With DFT (PBEsol), we obtain for Hf₄AlC₂Te (P6̄m2) an electronic density of states near the Fermi level (within about 0.2 eV) of 0.203 states/eV per atom.

Calculations on a neutral native cadmium interstitial (Cdᵢ) in CdZn₂Se₃ (I4̄m2) (30-atom supercell) with DD-RSH-CAM (remark: doubtful) yield a theoretical widest band gap in the vicinity of the Fermi level of 1.278 eV.

With PET-OMAD-S (machine-learned potential), we obtain for In₈Ga₄Sb₅P₇ (C2) a longitudinal wave speed c_L in a polycrystal of 4.158 km s⁻¹, a polycrystalline transverse sound velocity of 2.226 km s⁻¹ and a Debye temperature Θ_D from the average sound velocity of 246.9 K.

With HSE06 hybrid DFT, we obtain for Pb substituting for Sn in Ti3Sn (Pm-3m) (1 in 8) a substitutional energy of 0.88 eV.

With BLYP, we obtain for a neutral vacancy on the tungsten sublattice (V_W) (next to 5 Ge and 5 Si) in WGeSi (I4mm) (36-atom supercell) an electronic density of states near the Fermi level (within about 0.4 eV) of 0.234 states/eV per atom.

With DFT (PBEsol), we obtain for substitutional ruthenium on the titanium site (Ru_Ti) in MoSi2-type Ti₂Pd (1 in every 18 substituted) an electronic density of states near the Fermi level (within about 0.4 eV) of 0.864 states/eV per atom.

Calculations on substitutional vanadium on the molybdenum site (next to 12 Fe and 4 Mo) in ScMo₃Fe₈ (P3m1) (1 in every 9 substituted) with r2SCAN meta-GGA (remark: doubtful) yield a cell parameter a of 4.836 angstrom, a c of 7.879 angstrom, a mean dopant–neighbour distance over the 16 closest atoms of 2.835 angstrom and a volume change per atom of -0.393 %.

Calculations on ordered La₃Sb₀.₅As₁.₅Bi (C2) with vdW-DF2 (remark: doubtful: it includes the strain energy of another functional's geometry) yield an E_f of -1.27 eV per atom.

With DFT (PBEsol), we obtain for a gallium substitutional (Ga_Al) in hcp Al (1 in every 48 substituted) an electronic density of states near the Fermi level (within about 0.4 eV) of 0.443 states/eV per atom.

With WC, we obtain for CoPd (101̄0) (P3̄m1) (9.1 Å thin film) an E_vac − E_F of 4.77 eV.

Calculations on substitutional bromine on the tellurium site (Br_Te) in CuSbTe (P2₁3) (1 in every 8 substituted) with PET-OMAD-S (machine-learned potential) yield a substitutional energy of -0.13 eV.

With vdW-DF, we obtain for MgCoO₃ (0001) (R3̄) (18.0 Å thin film) an E_vac − E_F of 6.97 eV.